compound  symmetry  functional  calculated band gap [eV]
nitrosyl hexafluoroarsenate  R3, no. 146  HSE06  5.12